* Y3Co13B2 (P6/mmm), double counting: fixed, bands: pbesol, kelvin: 600: PBEsol+DMFT at 600 K with a fixed double counting, paramagnetic paramagnet's gap by DMFT 0.0 eV, mass enhancement by DMFT 2.16, electronic heat capacity coefficient γ by DMFT, per formula unit 208.1 mJ/(mol K²), paramagnet's largest lasting local moment along one axis by DMFT 0.90 μB, largest instantaneous local moment along one axis by DMFT 1.62 μB
* FeNb₂ (I4/mmm), double counting: fixed, bands: r2scan, kelvin: 600: r2SCAN+DMFT at 600 K with a fixed double counting, paramagnetic paramagnet's gap by DMFT 0.0 eV, paramagnet's largest lasting local moment along one axis by DMFT 0.60 μB, largest instantaneous local moment along one axis by DMFT 1.81 μB